First-principles data

According to PBEsol, Sr₂Mg₂ZnCu₃Si₄ (Cm, No. 8) has a mean distance from Zn to its 3 nearest neighbours of 2.442 Å and a mean distance from Cu to its 3 nearest neighbours of 2.407 Å.